NiNbO4 (I41md)
functional: r²SCAN+U and HSE06
electronic permittivity: 7.16
ionic permittivity: 59.0
refractive index: 2.68
birefringence: 0.583
reflectance below the gap: 0.208
electronic polarisability: 10.3 Å³ per formula unit

AgCu2GeF8 (P-1)
functional: HSE
electronic permittivity: 3.79
refractive index: 1.95
birefringence: 0.937
reflectance below the gap: 0.103
electronic polarisability: 17.8 Å³ per formula unit

cubic Sr2CaWO6
functional: HSE
electronic permittivity: 3.80
refractive index: 1.95
birefringence: 0.000
reflectance below the gap: 0.104
electronic polarisability: 16.3 Å³ per formula unit

RbIO2F2 (Pca21)
functional: r²SCAN
electronic permittivity: 2.56
ionic permittivity: 3.25
refractive index: 1.60
birefringence: 0.053
reflectance below the gap: 0.053
electronic polarisability: 9.27 Å³ per formula unit

Ge3Sb4O12 (I-43d)
functional: r²SCAN
electronic permittivity: 3.87
ionic permittivity: 6.97
refractive index: 1.97
birefringence: 0.000
reflectance below the gap: 0.106
electronic polarisability: 34.3 Å³ per formula unit

CdI2-type manganese(II) iodide
functional: HSE
electronic permittivity: 4.52
refractive index: 2.13
birefringence: 0.185
reflectance below the gap: 0.130
electronic polarisability: 13.1 Å³ per formula unit

magnesium hydrogen sulfate (P21/c)
functional: HSE
electronic permittivity: 2.26
refractive index: 1.50
birefringence: 0.047
reflectance below the gap: 0.040
electronic polarisability: 10.3 Å³ per formula unit

BaSr(SeO3)2 (R-3)
functional: HSE
electronic permittivity: 2.91
refractive index: 1.71
birefringence: 0.132
reflectance below the gap: 0.068
electronic polarisability: 16.7 Å³ per formula unit

SrGd2O4 (Pnma)
functional: GGA-PBEsol
electronic permittivity: 4.61
ionic permittivity: 19.6
refractive index: 2.15
birefringence: 0.068
reflectance below the gap: 0.133
electronic polarisability: 13.5 Å³ per formula unit

LiBaB9O15 (R3c)
functional: r²SCAN
electronic permittivity: 2.40
refractive index: 1.55
birefringence: 0.015
reflectance below the gap: 0.046
electronic polarisability: 22.7 Å³ per formula unit
highest polar longitudinal frequency: 1519 cm-1

Ruddlesden-Popper Ba4Zr3S10 (I4/mmm)
functional: r²SCAN and r²SCAN+rVV10
electronic permittivity: 7.40
ionic permittivity: 54.8
refractive index: 2.72
birefringence: 0.105
reflectance below the gap: 0.214
electronic polarisability: 72.4 Å³ per formula unit

K2Na(NH2)3 (P42/m)
functional: HSE
electronic permittivity: 2.37
refractive index: 1.54
birefringence: 0.013
reflectance below the gap: 0.045
electronic polarisability: 11.3 Å³ per formula unit